{"formula": "BaSr4Sc10Zr10Sb10S5", "sg": "I4/m", "xc": "r²SCAN", "magnetic moment [μB per atom]": 0.0}
{"formula": "CaHf₁₅O₃₁", "sg": "P1", "xc": "r²SCAN", "electron self-trapping energy [eV]": 1.12, "depth of the self-trapped electron's level [eV]": 2.29, "depth of the level of an electron self-trapped on Hf [eV]": 2.29}
{"formula": "ThGe₃", "sg": "Cmcm", "case": "dilute limit of Ga doping", "xc": "r²SCAN", "heat of solution of Ga [eV]": -0.07, "heat of solution of Ga at saturation [eV]": 0.04, "change of volume by one atom of Ga [Å³]": 2.4, "excess of the heat at saturation over that from the element [eV]": 0.10}
{"formula": "NaAgSc2O4", "sg": "P63/mmc", "xc": "r2SCAN+rVV10", "formation energy [eV per atom]": -2.9}
{"formula": "Ta10Ni2Rh3", "sg": "Pnnm", "xc": "r²SCAN", "bulk modulus [GPa]": 234}
{"formula": "Ba₃PtZrSe₂S₄", "sg": "Cc", "case": "K-on-Ba substitution", "xc": "r2SCAN, against HSE06's band edges", "defect's donor level, below the conduction-band bottom [eV]": 1.71, "defect's deepest level, from the nearer band edge [eV]": 0.51, "defect's acceptor level, above the valence-band top [eV]": 0.51, "defect's classical barrier to capture [eV]": 1.91, "peak energy of the acceptor's emission [eV]": 1.59}
{"formula": "Zr₈Al₅N₄", "sg": "P6₃/m", "xc": "r²SCAN", "shear modulus [GPa]": 101, "Young's modulus [GPa]": 248}
{"formula": "monoclinic Pt₃Si", "xc": "PBEsol", "bulk modulus [GPa]": 240}
{"formula": "Ba₂Ac₂FeCrTi₂O₁₂", "sg": "I-42d", "xc": "r²SCAN", "magnetic moment [μB per atom]": 0.0}
{"formula": "(111) Ti₁₃Pt₁₉N₆ surface", "sg": "Pm-3m", "xc": "PBEsol", "surface energy [J/m²]": 1.9}
{"formula": "HgZnGa₃As₃Se₂", "sg": "Pca2₁", "xc": "r2SCAN+rVV10", "formation energy [eV per atom]": -0.5}
{"formula": "n = 2 Ruddlesden–Popper phase SrPr₂Al₂O₇", "case": "against: Si", "xc": "G₀W₀@r2SCAN", "remark": "4f levels left out", "theoretical band gap by G0W0 [eV]": 5.45}
{"formula": "(100) BaCa(O₂)₂ surface", "sg": "P2₁/c", "xc": "r²SCAN", "surface energy [J/m²]": 0.5}
{"formula": "Li₄NiHfO₆", "sg": "C2", "xc": "r²SCAN", "formation energy [eV per atom]": -2.3}
{"formula": "(210) YPtGe surface", "sg": "Pnma", "xc": "r²SCAN", "work function [eV]": 3.8}
{"formula": "Ni₇Cu₆AlGe₂", "sg": "Pmmm", "xc": "a learned potential, on a structure that the potential relaxed and DFT didn't", "volume by a learned potential, on a structure that it relaxed and DFT didn't [Å³ per atom]": 11.39, "formation energy by a learned potential, on a structure that it relaxed and DFT didn't [eV per atom]": -0.216, "energy above rivals by a learned potential, on a structure that it relaxed and DFT didn't [meV per atom]": 34}